gaseous SiEtCl3⁻ (doublet, anion of: trichloro(ethyl)silane) was studied in ωB97X-D3(BJ), where its Si-C distance (center to ligand) equals 1.891 Å, its shortest Si-Cl distance (center to ligand) equals 2.122 Å, its longest Si-Cl distance (center to ligand) equals 2.285 Å, its smallest C-Si-Cl angle equals 96 degrees, its largest C-Si-Cl angle equals 104 degrees and its smallest Cl-Si-Cl angle equals 99 degrees.

An O atom (bonded to 1 In and 3 Zn; 2.81 Å from the defect) at an O vacancy holding one H (charge -1; as H on metal; the missing O was bonded to 1 In and 3 Zn; nearest metals Zn at 1.5 Å, Zn at 1.7 Å, Zn at 1.8 Å, Zn at 2.6 Å and Zn at 2.9 Å) in non-crystalline In-Zn oxide of metal composition In:Zn = 1:3 was studied in HSE06 on r²SCAN geometries (remark: such values missed their lab check; a learned potential made the glass; metals trap two of the electrons, and in HSE06 such forms are almost never as stable as charge +1), where its quadrupole coupling C_Q of ¹⁷O equals -1.44 MHz.

Within r²SCAN+rVV10, the reaction La* + 3 F* + N2H4(g) → La vacancy + LaF3(N2H4)(g) at a top La atom (originally bonded to 9 F) on LaF<sub>3</sub> surface with (0001) orientation (1.33 nm² cell) (remark: not checked against measurements) is found to have an overall reaction energy per atom removed of 5.21 eV.

the (111) ISF in fcc Cu<sub>0.75</sub>Ni<sub>0.25</sub> solid solution with random site occupancy (without segregation) was studied in RPBE on r²SCAN geometries (remark: the same calculation in r2SCAN missed its lab check), where its fault energy equals 60.0 mJ/m².